When a neutral Si-on-Nb antisite in C11b NbSi₂ (I4/mmm) (27-atom cell) is calculated with PW91, the density of states within about 0.4 eV of the Fermi energy is 0.359 states/eV per atom.

We ran DFT-PBEsol on Ru substituting for Os in LuOs3B2 (P6/mmm) (1 in 18) and found that its density of states within about 0.4 eV of the Fermi energy is 0.564 states/eV per atom.

When MoWNb₂S₈ (Pmm2) is calculated with DFT (LDA), the density of states within about 0.4 eV of the Fermi energy is 0.430 states/eV per atom.

We ran rev-vdW-DF2 on As substituting for Ge in diamond-cubic Ge (Fd-3m) (3.12% As) and found that its density of states within about 0.4 eV of the Fermi energy is 0.160 states/eV per atom.

When Ru replacing Co (6-fold site) in Co₇Ti₄Ge₆ (Im3̄m) (14.3% Ru) is calculated with DFT-r2SCAN (remark: doubtful: the average over energy may be far from the value at the Fermi level itself, and can even change the other way), the density of states within about 0.4 eV of the Fermi energy is 0.417 states/eV per atom.

When Sc3Ta3Al2N2 (Amm2) is calculated with DFT (LDA), the density of states within about 0.4 eV of the Fermi energy is 0.574 states/eV per atom.

When the neutral Cu self-interstitial in Cu₂Mg₃As₂Te (P4/mmm) (32-atom cell) is calculated with DFT-PBE, the density of states within about 0.4 eV of the Fermi energy is 0.198 states/eV per atom.

We ran AM05 on P replacing As in CuAgMg₂As₂ (P4̄m2) (1 in 8) and found that its density of states within about 0.4 eV of the Fermi energy is 0.091 states/eV per atom.

We ran PBE+D3(BJ) on Bi substituting for Te in ZrPtSe3Te (P3m1) (1 in 4) and found that its density of states within about 0.4 eV of the Fermi energy is 0.382 states/eV per atom.

We ran DFT-PBE on Sb replacing Se in a sheet of PtSe₂ (7.14% Sb) and found that its density of states within about 0.4 eV of the Fermi energy is 0.262 states/eV per atom.

We ran PBE+D4 on hexagonal close-packed Zn and found that its density of states within about 0.4 eV of the Fermi energy is 0.206 states/eV per atom.

We ran DFT-PBEsol on Ge replacing Si (next to 2 Mo, 5 Si and 3 W) in MoW₂Si₆ (Immm) (16.7% Ge) and found that its density of states within about 0.4 eV of the Fermi energy is 0.158 states/eV per atom.

We ran DFT (LDA) on LaB₄C₂ (P4/mmm) and found that its density of states within about 0.4 eV of the Fermi energy is 0.267 states/eV per atom.

When Pd₂Te₂SeS (P3m1) is calculated with DFT (LDA), the density of states within about 0.4 eV of the Fermi energy is 0.466 states/eV per atom.

When Cu₂SSe (P3m1) is calculated with DFT-PBE, the density of states within about 0.4 eV of the Fermi energy is 0.328 states/eV per atom.

When Pt3SSe3Te2 (P3m1) is calculated with PBE+D3(BJ), the density of states within about 0.4 eV of the Fermi energy is 0.313 states/eV per atom.